Simulation summary

rhombohedral MgCN2 (magnesium cyanamide) (space group R-3m), neutral Mg vacancy, 32 atoms per supercell | r²SCAN | average outward breathing displacement of the defect's nearest neighbours: 0.158 Å | largest displacement of a host atom: 0.167 Å
chalcopyrite zinc germanium arsenide, neutral As-on-Ge antisite defect, 32 atoms per supercell | PBEsol | average outward breathing displacement of the defect's nearest neighbours: 0.071 Å | largest displacement of a host atom: 0.072 Å
rhombohedral ordered Mg0.5Zn0.5O (space group R-3m), neutral O vacancy, biaxially strained by -3% in the (0001) plane ({111} in cubic notation), cell of 28 atoms | PBEsol | average outward breathing displacement of the defect's nearest neighbours: -0.077 Å | largest displacement of a host atom: 0.231 Å
hexagonal W2Zr3Si3 (space group P63/mcm), neutral W-on-Zr antisite defect, 32 atoms per supercell | PBEsol | average outward breathing displacement of the defect's nearest neighbours: -0.032 Å | largest displacement of a host atom: 0.088 Å
WMoSe3Te (space group P3m1), neutral Te vacancy, 24-atom cell | PBE+D3(BJ) | average outward breathing displacement of the defect's nearest neighbours: -0.076 Å | largest displacement of a host atom: 0.100 Å
monoclinic V3Al3C4O4 (space group Pm), neutral C vacancy (site 2 of 4), 28 atoms per supercell | PBE | average outward breathing displacement of the defect's nearest neighbours: 0.093 Å | largest displacement of a host atom: 0.396 Å
rhombohedral SnGeSeTe (space group R3m), neutral Sn vacancy, 28 atoms per supercell | r²SCAN (remark: doubtful: the result may have an error that comes from the set-up or the analysis) | average outward breathing displacement of the defect's nearest neighbours: 0.221 Å
WMoN2 (space group P3m1), neutral Mo vacancy, 36-atom cell | PBEsol | average outward breathing displacement of the defect's nearest neighbours: 0.049 Å | largest displacement of a host atom: 0.260 Å
triclinic ZnCd2MgTe4 (space group P1), neutral Cd-on-Zn antisite defect, 32 atoms per supercell | PBE | average outward breathing displacement of the defect's nearest neighbours: 0.149 Å | largest displacement of a host atom: 0.156 Å
rhombohedral AlGaAsSb (space group R3m), neutral Al vacancy, 28 atoms per supercell | PBEsol | average outward breathing displacement of the defect's nearest neighbours: -0.238 Å | largest displacement of a host atom: 0.470 Å
beta-germanium(IV) nitride (space group P63/m), neutral N vacancy (site 2 of 2), 28 atoms per supercell | PBEsol | average outward breathing displacement of the defect's nearest neighbours: -0.091 Å | largest displacement of a host atom: 0.112 Å
tetragonal BN (boron nitride) (space group I-4m2), neutral N vacancy, 32-atom simulation cell, -2% equibiaxial strain parallel to (001) | PBE | average outward breathing displacement of the defect's nearest neighbours: -0.004 Å | largest displacement of a host atom: 0.117 Å
triclinic BiSb5Te9 (space group P1), neutral Te vacancy (site 6 of 9), 30 atoms per supercell | r2SCAN+D3(BJ) | average outward breathing displacement of the defect's nearest neighbours: -0.152 Å | largest displacement of a host atom: 0.857 Å
rock-salt CsCl (space group Fm-3m), neutral Cl vacancy, 32-atom cell | r²SCAN | average outward breathing displacement of the defect's nearest neighbours: 0.031 Å | largest displacement of a host atom: 0.031 Å
cubic Al16Ir7Ti6 (space group Fm-3m), neutral Ti-on-Ir antisite defect (site 2 of 2), 29 atoms per supercell | r²SCAN | average outward breathing displacement of the defect's nearest neighbours: 0.063 Å | largest displacement of a host atom: 0.275 Å
Sc4InAlN6 (space group Cm), neutral Sc vacancy (site 3 of 4), 36-atom cell | PBEsol | average outward breathing displacement of the defect's nearest neighbours: 0.154 Å | largest displacement of a host atom: 0.210 Å
rhombohedral GaInPAs (space group R3m), neutral P-on-Ga antisite defect, 28 atoms per supercell | PBE | average outward breathing displacement of the defect's nearest neighbours: 0.028 Å | largest displacement of a host atom: 0.131 Å
trigonal ordered In0.5Ga0.5N (space group P3m1), neutral N vacancy (next to 1 Ga and 3 In), 36 atoms per supercell | PBE | average outward breathing displacement of the defect's nearest neighbours: -0.071 Å | largest displacement of a host atom: 0.179 Å
cubic Na3OCl (space group Pm-3m), neutral Cl vacancy, 40 atoms per supercell | r²SCAN | average outward breathing displacement of the defect's nearest neighbours: 0.021 Å | largest displacement of a host atom: 0.021 Å
AgTlTe (space group Pnma), neutral Tl vacancy, 24-atom cell | r²SCAN | average outward breathing displacement of the defect's nearest neighbours: -0.048 Å | largest displacement of a host atom: 0.204 Å
trigonal Mn2SrP2 (space group P-3m1), neutral Mn vacancy, 30 atoms per supercell | PBEsol | average outward breathing displacement of the defect's nearest neighbours: 0.077 Å | largest displacement of a host atom: 0.119 Å
Ru2CoAl3 (space group Cmmm), neutral Al vacancy (14-fold site), 24-atom cell | PBEsol | average outward breathing displacement of the defect's nearest neighbours: -0.027 Å | largest displacement of a host atom: 0.116 Å
La3YO6 (space group P3m1), neutral O vacancy (site 3 of 6), 30-atom cell | PBE | average outward breathing displacement of the defect's nearest neighbours: 0.023 Å | largest displacement of a host atom: 0.085 Å
monoclinic Na3BN2 (space group P21/c), neutral Na vacancy (4-fold site), 24 atoms per supercell | PBE | average outward breathing displacement of the defect's nearest neighbours: 0.151 Å | largest displacement of a host atom: 0.408 Å